Computed values

Within r²SCAN, orthorhombic AgYO in No. 64 is found to have a real part of the dielectric function at 633 nm of -0.39 and an ε_2 at 633 nm of 3.6.
Within r²SCAN, orthorhombic Mo3V3Si2 in No. 25 is found to have a real part of the dielectric function at 633 nm of 5.0 and an ε_2 at 633 nm of 38.
Within r²SCAN, orthorhombic Mg10LaCa in No. 47 is found to have a real part of the dielectric function at 633 nm of -15 and an ε_2 at 633 nm of 18.
Within r²SCAN, tetragonal CuPdMg2 in No. 123 is found to have a real part of the dielectric function at 633 nm of -12 and an ε_2 at 633 nm of 6.1.
rhombohedral Hf2AsTe2 in No. 166 was studied in r2SCAN+rVV10, where its real part of the dielectric function at 633 nm equals 12 and its ε_2 at 633 nm equals 10.
tetragonal Zr5Sc4 in No. 139 was studied in r²SCAN, where its real part of the dielectric function at 633 nm equals -5.0 and its ε_2 at 633 nm equals 14.
cubic ZnRhNiFe in No. 216 was studied in r²SCAN, where its real part of the dielectric function at 633 nm equals 6.8 and its ε_2 at 633 nm equals 24.
trigonal Ni2YCaAs2 in No. 164 was studied in r²SCAN, where its real part of the dielectric function at 633 nm equals 2.6 and its ε_2 at 633 nm equals 9.2.